First-principles data

Ru2IrO6 [P42/mnm] by GGA-PBE => magnetization M 0.0 Bohr magnetons per atom
Ti1 Zn2 [P6_3/mmc] by GGA-PBE => magnetization M 0.4 Bohr magnetons per atom